tetragonal Cs2MgAuAs (cesium magnesium gold arsenide) (space group P4/nmm, tetragonal) by r²SCAN -> formation energy -0.59 eV/atom